LAK predicts that AlCu₂Ni (R3̄m, no. 166) has a density of states within about 0.2 eV of the Fermi level of 0.629 states/eV per atom and a mean Fermi velocity of 4.209 10⁵ m/s.
PBEsol predicts that SnMgCSe (R3m, no. 160) has a formation energy of 0.40 eV/atom.
CHGNet 0.3.0+D3(BJ) (machine-learned potential) predicts that GaBNP (P6̄m2, no. 187) (+2.4% biaxial strain in the (0001) plane, other dimensions held) has an energy relative to the unstrained cell of 21.52 meV/atom and a mean in-plane stress, positive in tension of 8.786 GPa.
PET-MAD-S 1.6+D3(BJ) (machine-learned potential) predicts that AlInYN₃ (P3m1, no. 156) has a volume of 11.6 Å³/atom.
LDA gives ordered In₀.₅Al₀.₅BAs₂ (R3m, no. 160) (remark: doubtful: it includes the strain energy of another functional's geometry) a formation energy of 0.10 eV/atom.
PET-OMat-S (machine-learned potential) gives In₈AuCuMn₂ (P422, no. 89) (-1% uniaxial strain along [110]) an energy relative to the unstrained cell of 0.505 meV/atom and a uniaxial stress, positive in tension of -0.754 GPa.
LAK predicts that CoNi2Si6 (I4/mmm) has a density of states within about 0.2 eV of the Fermi level of 0.124 states/eV per atom.
revPBE predicts that ZrWSiN (R3m) (at 15 GPa) has a density of states within about 0.2 eV of the Fermi level of 0.563 states/eV per atom and a mean Fermi velocity of 3.900 10⁵ m/s.
PBE gives ordered Ge₀.₇₅Si₀.₂₅ (P4̄m2, no. 115) (+1% uniaxial strain along [001]) a lowest optical phonon at the zone centre (negative if imaginary) of 82.36 cm⁻¹.
r²SCAN+D3(BJ) predicts that ReWS₄ (Cm, no. 8) (+3% biaxial strain in the (100) plane) has a volume of 18.5 Å³/atom.
LDA predicts that Ti₂AgLaO₆ (P4/mmm, no. 123) has a formation energy of -3.04 eV/atom.
PET-MAD-S 1.6 (machine-learned potential) gives InMgRbP₂ (P4̄m2, no. 115) a formation energy of -0.56 eV/atom.
PET-OMAD-S (machine-learned potential) predicts that 1T-PdTe₂ (-3% biaxial strain in the (0001) plane, other dimensions held) has an energy relative to the unstrained cell of 26.33 meV/atom and a mean in-plane stress, positive in tension of -6.142 GPa.
r²SCAN+rVV10 predicts that a two-dimensional crystal of HfSSe (-1% biaxial strain in its plane) has an ionization potential of 6.05 eV.
PBEsol gives FeLiS₂ (C2/m, no. 12) a volume of 13.8 Å³/atom.
PBEsol predicts that WMoN2 (Imm2) (+0.5% uniaxial strain along [100]) has a volume of 9.9 Å³/atom.